{"compound": "bare monoclinic HfO2(001)", "system": "ordered monolayer of the carboxylic acid C13H23F3O2 (R-COOH → RCOO* + H*, R = 12,12,12-trifluorododecyl, H* on a surface anion), 2.53 molecules per nm², 2 per cell", "method": "r2SCAN+rVV10 on rev-vdW-DF2 geometries", "remark": "this kind of calculation missed its lab check; such changes were mostly too negative; the surface may rebuild to a lower form; includes a rearrangement of the surface", "vacuum level shift ΔE_vac on coating, excluding band bending [eV]": -0.65}
{"compound": "pristine (111) facet of Rh", "system": "ordered monolayer of the phosphonic acid C18H39O3P (R-PO(OH)2 → RPO3* + H2, R = octadecyl), 1-molecule cell, 3.22 molecules/nm²", "method": "rev-vdW-DF2", "remark": "this kind of calculation missed its lab check; such changes were mostly too negative", "work function shift ΔΦ on coating [eV]": -0.83}
{"compound": "pristine (111) facet of Au", "system": "ordered monolayer of the alcohol C10H5F17O (R-OH → RO* + ½ H2, R = 1H,1H,2H,2H-perfluorodecyl), 1-molecule cell, 2.75 molecules/nm²", "method": "rev-vdW-DF2", "remark": "this kind of calculation missed its lab check; such changes were mostly too negative; without the herringbone reconstruction", "work function shift ΔΦ on coating [eV]": 0.56}
{"compound": "pristine (111) facet of Al", "system": "ordered monolayer of the alkyne C12H5F17 (R-C≡CH → RCC* + ½ H2, R = 1H,1H,2H,2H-perfluorodecyl), 1-molecule cell, 2.42 molecules/nm²", "method": "optB88-vdW on rev-vdW-DF2 geometries", "remark": "this kind of calculation missed its lab check; such changes were mostly too negative; noisy by about 0.05 eV; a thicker slab binds a little more weakly", "work function shift ΔΦ on coating [eV]": 0.13}